First-principles data

* 0.25 ML O(hcp)/Ru(0001)-(2×2), surface Ru atom (bonded to 9 Ru, and to Cl of the adsorbate; 1.2 Å below the adsorbate-free surface's top heavy atom) beside intact adsorbed AlMe2Cl, coverage 0.99 × 10¹⁴ cm⁻²: r²SCAN on r²SCAN+rVV10 geometries Bader charge on Ru in the ground state 0.11 e, Q_Bader of Ru (final state, incl. core-hole charge) -0.18 e